Simulation summary

With HSE06, we obtain for an interstitial chlorine atom (Cl_i) in zinc blende GaAs (defect charge of +1) (remark: from a small supercell, whose images affect the defect strongly; rough, as an atom is too loosely held to be harmonic) a stretching force constant between Cl and As (the nearest As) of 9.9 eV/Å², a stretching force constant between Cl and Ga (the nearest Ga) of 6.5 eV/Å², a stretching force constant between Cl and As (the 2nd nearest As) of 3.0 eV/Å² and a stretching force constant between Cl and Ga (the 2nd to 3rd nearest Ga) of 1.2 eV/Å².